Crystal & Case & Method & Remark & Co 2p3/2 chemical shift referenced to the substrate's own Co 2p3/2 line [eV] \\
\hline
bare Co(0001) & surface Co atom (bonded to 9 Co, and to Ti of the adsorbate; 0.1 Å below the adsorbate-free surface's top heavy atom) beside the adsorbed product of the step TiCl4 → TiCl3* + Cl*, coverage 1.19 per nm² & RPBE ΔSCF on r²SCAN+rVV10 geometries & its lab check passed, but had no case like this; the product may have lower forms; about the mean of a spin-split line & 0.21 \\